Formula, Symmetry, Case, Theory, Remark, Result
Cu7Au2Zn3, "P321, #150", -, PET-OMAD-S (machine-learned potential), -, volume 12.9 Å³/atom
(11-20) wurtzite aluminum phosphide surface, -, film thickness 5.8 Å, AM05, -, surface energy 0.92 J/m2
cesium chloride, -, "(110) slab, ≈14 Å thick, Cl → Br substitution at the outermost Cl sites", PBEsol, -, ionization energy 5.27 eV
Hf2CSi, "Pmn21, #31", "Sb(Si), 1/8 substitution", rev-vdW-DF2, doubtful: it includes the strain energy of another functional's geometry, substitution energy 0.20 eV